formula  symmetry  case  method  remark  result
Sn₂CO₆  C222  -  revPBE  doubtful: it includes the strain energy of another functional's geometry  enthalpy of formation -0.8 eV per atom
LaAgO2  R-3m  +2% uniaxial strain along [0001], other dimensions held  PET-OMAD-S (machine-learned potential)  without LO-TO splitting  maximum zone-center phonon frequency (no LO-TO splitting) 536 cm-1
GeSi₁₃  R3m  -  GGA-PBEsol  -  hole eff. mass (directional harmonic avg.) 0.215 m0
tantalum manganese boride (TaMnB₂)  Amm2  +1.5% biaxial strain in the (010) plane, other dimensions held  GGA-PBEsol  -  ⟨dNN⟩ 2.054 Å; smallest first-neighbour distance of boron 1.818 Å; distance from boron to the furthest atom in its first coordination sphere 1.818 Å
ZnSnSe2  P-6m2  -  rev-vdW-DF2  -  volume 31 Å³ per atom
Ag2GeO3  Cmc21  -  DFT-LDA  doubtful: it includes the strain energy of another functional's geometry  enthalpy of formation -1.0 eV per atom
CuAu-ordered GaP₀.₅As₀.₅  P4̄m2  -1% biaxial strain in the (001) plane  GGA-PBEsol  -  unit-cell parameter a 3.883 Å; lattice constant c 5.595 Å; mass density 4.829 g cm⁻³; ⟨dNN⟩ 2.378 Å; smallest first-neighbour distance of arsenic 2.423 Å; distance from arsenic to the furthest atom in its first coordination sphere 2.423 Å
HfZrTa2O8  Pm  -  GGA-PBEsol  -  N(E) within ~0.4 eV of EF 0.395 states/eV per atom